{"formula": "SnTe2O6", "sg": "Pa-3", "xc": "mBJ", "electron effective mass m* [m0]": 0.66}
{"formula": "LiYTe2", "sg": "R3m", "xc": "DFT (r2SCAN)", "electron effective mass m* [m0]": 2.18}
{"formula": "LuScSi2O7", "sg": "C2", "case": "8 GPa", "xc": "PW91", "electron effective mass m* [m0]": 2.09}
{"formula": "AlB3N4", "sg": "Pmm2", "case": "1 GPa", "xc": "GFN1-xTB (tight binding)", "electron effective mass m* [m0]": 1.31}